Computed values

* Si at the Σ11 symmetric tilt grain boundary of bcc W with boundary plane (113) and tilt axis [1-10], one solute per 1.00 nm² of GB, occupying the most loosely packed W site: r²SCAN (remark: this method missed its lab check) segregation energy relative to a substitutional site in bulk W (negative = favorable segregation) 0.05 eV